DFT results

crystal	symmetry	system	theory	result
orthorhombic HgIn2GaSnP5	C2221, orthorhombic	-	r2SCAN+rVV10	net spin moment 0.00 Bohr magnetons per atom
orthorhombic CaLuYO4	Pnma, orthorhombic	-	r2SCAN	atomic volume 13.5 A^3/atom
rhombohedral YCu3Au2	R3m, rhombohedral	(20-25)-oriented surface	r2SCAN	surface formation energy 1.47 J m⁻²
monoclinic Se2S	C2, monoclinic	(11-1)-oriented surface	r2SCAN+rVV10	surface formation energy 0.23 J m⁻²
monoclinic NaGeTaO5	C2/c, monoclinic	-	SCAN	net spin moment 0.00 Bohr magnetons per atom
cubic LaIrSi	P213, cubic	-	r2SCAN	ΔEf -1.10 eV/atom
monoclinic Ca7Ga16SiSe16S16	P2, monoclinic	-	r2SCANh	calculated band gap 2.69 eV
hexagonal FeAl2Si	P63/mmc, hexagonal	(0001)-oriented surface, without spin polarization	r2SCAN	vacuum work function 3.22 eV